[MS1] Cs2VI3F in Immm, +3% uniaxial strain along [010]: total magnetic moment per atom = 0.4 μB per atom
[DFT-HSE06] Zr2TiPd3Zn6 in #44: density of electronic states g(E) within roughly 0.4 eV on either side of the Fermi level = 0.363 states/eV per atom, mixing enthalpy with respect to F-43m TiPdZn2 and F-43m ZrPdZn2 = -0.951 meV atom⁻¹
[GFN1-xTB (tight binding)] SnGe3 in P-4m2: average volume per atom = 26 Å^3/atom
[RPA@r2SCAN] 4H-Cu in #194: energy relative to fcc = -10.48 meV atom⁻¹
[DFT-HSE06] Y2TeH4 in #166: average volume per atom = 14 Å^3/atom
[PBEsol+DMFT] LiRhTe2 in P-3m1: maximum dynamically screened moment of a d shell in the paramagnetic state = 0.041 μB, largest equal-time local magnetic moment of any d shell = 1.134 μB, quasiparticle mass enhancement factor m*/mb = 1.047
[DFT-HSE06] Na2Ti2O5 in #12 (remark: doubtful: it includes the strain energy of another functional's geometry): formation enthalpy = -2.8 eV/atom; vs observed: Na2Ti2O5 (phase not stated): formation enthalpy = -2539.7 kJ/mol, or -2.9247 eV/atom (298 K)
[r2SCAN-L] KBrF2 in #166: formation enthalpy = -1.9 eV/atom